Computed values

ScNbO4 (Pmc21) by PBE -> lattice constant a 3.346 Å, unit cell dimension b 5.368 Å, lattice parameter c 7.494 Å
GeSe, sheet by PBE -> lattice constant a 3.971 Å, unit cell dimension b 4.252 Å, thickness between the outermost atoms 2.621 Å